Simulation summary

| formula | symmetry | case | functional | remark | result |
|---|---|---|---|---|---|
| HfAl | Cmcm | Al-site vacancy | r2SCAN | this method missed its lab check on diffusion in compounds; a lower path may exist | migration energy E_m (∥ b) 5.47 eV; activation energy for diffusion along b (formation + migration), stoichiometric crystal at 300 °C 7.73 eV |
| boron nitride (BN) | F-43m | vacancy-mediated In diffusion on the B sublattice, path: the lowest for long-range travel, charge -3 | HSE06 | not checked against measurements | migration energy ΔE_m 3.44 eV |
| zirconium diboride (ZrB2) | P6/mmm | vacancy-mediated migration of Ni, on Zr's site, paired with a vacancy of Zr | HSE06 on r2SCAN geometries | not checked against measurements; an upper bound; a lower path may be missing; a hybrid on so coarse a k-mesh is unreliable in a metal; activation energies built on it missed their lab check | migration barrier within the (001) plane 4.21 eV |
| diffusion of the Al self-interstitial along the Σ5 (310)[001] symmetric tilt grain boundary in L12 Al3Sc | - | - | PBEsol | not checked against measurements | E_m along [001] 0.02 eV |
| 4H-silicon carbide | P63mc | diffusion of interstitial P, path: the lowest for long-range travel within one plane, charge +3 | r2SCAN | not checked against measurements | migration energy ΔE_m 1.49 eV |
| aluminum (Al) | - | diffusion of interstitial O, path: the lowest for long-range travel | PBEsol | - | migration energy ΔE_m 1.04 eV |
| diffusion of the Ni vacancy in bulk CsCl-type NiAl | - | - | RPBE | not checked against measurements | activation barrier for migration 2.38 eV |
| copper dialuminide (CuAl2) | I4/mcm | vacancy-mediated migration of Rh, on Al's site, paired with a vacancy of Al | PBEsol on r2SCAN geometries | not checked against measurements; a lower resting form in this method isn't counted; activation energies built on it missed their lab check | migration barrier in all three dimensions 0.93 eV; highest saddle-point energy for solute jumps, relative to the most stable solute–vacancy pair 0.93 eV |